Simulation summary

| Crystal | Theory | Remark | Result |
|---|---|---|---|
| Pnma TaVO5(010) on Pmn21 Cu2ZnSiS4(010) | r²SCAN+rVV10 with HSE06 band edges | - | valence offset (film less substrate) -2.64 eV; conduction offset (film less substrate) -1.84 eV |
| Mo0.25W0.75Te2 on ZrSe2 | r²SCAN+rVV10 with HSE06 band edges | unreliable, as it has next to no gap | electron barrier from the lower sheet into the upper 1.15 eV |